Task: estimate the transition-state theory on r²SCAN+rVV10 result for the reaction MoCl5 → MoCl4* + Cl* at a full inhibitor layer of p-toluidine (bound by toluidine → C7H8N* + ½ H2; 5.6 per nm²) on TiN (100), bare (1.78 nm² surface unit cell, gas-phase pressure of 10 Pa) (remark: not checked against measurements; from a constrained structure, not a true saddle; the top may be a constrained point on the way into the layer; with estimated vibrations).
Answer: log10 of the reaction probability per collision (400 °C) -50.2

Q: What does transition-state theory on optB88-vdW//r²SCAN+rVV10 give for the reaction CoCp(CO)2 → Co(C5H5)(CO)* + CO (CoCp(CO)2 = dicarbonyl(cyclopentadienyl)cobalt) at a full inhibitor layer of (dimethylamino)trimethylsilane (bound by SiMe3(NMe2) + H* → SiC3H9* + C2H7N; 2.8 per nm²), less one molecule per cell, on amorphous SiO2 with 4.1 OH per nm² (1.45 nm² cell, gas at 10 Pa) (remark: not checked against measurements; no saddle was found; one patch of a glass that a learned potential made; the products lie above the transition state; the slab has a lower form; with estimated vibrations)?
A: The log10 of the reaction probability per collision (250 °C) is -17.3.

Task: estimate the transition-state theory on rev-vdW-DF2//r²SCAN+rVV10 result for the reaction MoCl5 → MoCl4* + Cl* at a full inhibitor layer of phenylphosphonic acid (bound by PhPO3H2 → PC6H6O3* + ½ H2; 2.0 per nm²) on clean Mo(110) (1.54 nm² surface unit cell, gas-phase pressure of 10 Pa) (remark: not checked against measurements; each molecule is taken to wait as the bound ion; from a constrained structure, not a true saddle; the inhibitors move aside, over an unknown barrier; with estimated vibrations).
Answer: log10 of the reaction probability per collision (400 °C) -0.1

Task: estimate the transition-state theory on optB88-vdW//r²SCAN+rVV10 result for the reaction O-H* + GaCl3 → O-GaCl2* + HCl on amorphous HfO<sub>2</sub> with 6.7 OH per 100 Å² of surface (1.19 nm² surface unit cell, gas-phase pressure of 10 Pa) (remark: r2SCAN+rVV10 missed its lab check on sticking probabilities; a lower path may exist; an upper limit; one patch of a glass that a learned potential made; the products lie above the transition state; the saddle covers only an earlier part of the step; with estimated vibrations).
Answer: log10 of the reaction probability per collision (250 °C) 0.0